DFT results

[r2SCAN] tetragonal HfTi₂AlC in P4/mmm, No. 123: states at Fermi level with spin-orbit coupling = 0.69 per eV per atom, cohesive energy with spin-orbit coupling = 5.93 eV/atom
[r2SCAN] tetragonal Sc₅Ni₂Sn in I4/mcm, No. 140: states at Fermi level with spin-orbit coupling = 1.04 per eV per atom
[r2SCAN] orthorhombic PuReB₄ in Pbam, No. 55: states at Fermi level with spin-orbit coupling = 0.41 per eV per atom
[r2SCAN] monoclinic MnFe₂Co₃Sn₆ in P2/m, No. 10: states at Fermi level with spin-orbit coupling = 0.40 per eV per atom
[r2SCAN] tetragonal Y₄Rh₂IrGa in P4/mmm, No. 123: states at Fermi level with spin-orbit coupling = 0.57 per eV per atom
[r2SCAN] orthorhombic Ag₃Sn in Pmm2, No. 25: states at Fermi level with spin-orbit coupling = 0.30 per eV per atom
[r2SCAN] monoclinic TaMoAu in P2₁/m, No. 11: states at Fermi level with spin-orbit coupling = 0.65 per eV per atom
[r2SCAN] tetragonal ZrNi₅Sb in P4/mmm, No. 123: states at Fermi level with spin-orbit coupling = 0.49 per eV per atom
[r2SCAN] PdAg4Au2 in Cmmm: states at Fermi level with spin-orbit coupling = 0.28 per eV per atom
[r2SCAN] AsTeO5 in C2/c: states at Fermi level with spin-orbit coupling = 0.06 per eV per atom
[r2SCAN] tetragonal TaCoAl₅ in P4/mmm, No. 123: states at Fermi level with spin-orbit coupling = 0.44 per eV per atom, cohesive energy with spin-orbit coupling = 4.60 eV/atom
[r2SCAN] tetragonal Li₂IrPtCd₂In₂ in P4̄m2, No. 115: states at Fermi level with spin-orbit coupling = 0.33 per eV per atom